Calculated properties

formula	space group	case	theory	remark	result
Ti2RhCo5	I4/mmm	Mn substituting for Co (next to 8 Co and 4 Ti), 1 in 20	r²SCAN	doubtful	spin polarization P close to the Fermi level -79.05 %; total magnetic moment per cell 23.64 μ_B
Ca2HfO4(100) slab	Pbam	5.7 Å thick layer	GGA-PBEsol	-	E_surf 1.50 J/m2
AlBNP	P3m1	(11-20) surface, 9.5 Å film	BEEF-vdW	-	calculated band gap 1.73 eV
Al2BP2As	P3m1	Sb_P defect (next to 1 B), 1/18 substitution	DFT-LDA	doubtful: it includes the strain energy of another functional's geometry	energy of substitution 2.12 eV
BaTiH4	R-3m	neutral H vacancy (9-fold site), 42-atom cell, from the pure elements	r2SCAN+SOC	doubtful: the cells may differ in a second way, such as a distortion that only some of them made, so their differences needn't come from the stated change	formation energy E_f -0.74 eV
Rh5Ge7	I4mm	neutral V_Ge defect (site 3 of 3), 36-site supercell	r²SCAN	-	mean outward relaxation of the nearest neighbours around the defect 0.114 Å; max. displacement of host atoms 0.261 Å
PbHfO3	C2/m	(110) surface, 7.5 Å film	PET-MAD-S 1.6 (machine-learned potential)	-	E_surf 0.58 J/m2
Ga3N2As	P6_3mc	Mg_Ga defect (next to 4 N), 1/24 substitution	N12	doubtful: it includes the strain energy of another functional's geometry	energy of substitution -1.62 eV